hybrid DFT (HSE06) predicts that Rb₂AgCrCl₆ (Fm3̄m) has a sizes of the largest moments within atomic spheres (Cr) of 2.79 μB.
hybrid DFT (HSE06) predicts that potassium hexafluorochromate(IV) (P6₃mc) has a sizes of the largest moments within atomic spheres (Cr) of 1.63 μB.
hybrid DFT (HSE06) gives Cs₂VI₆ (R3̄m) a sizes of the largest moments within atomic spheres (V) of 1.97 μB.
hybrid DFT (HSE06) gives Ni₂O(SO₄) (I4₁/amd) a sizes of the largest moments within atomic spheres (Ni) of 1.71 μB.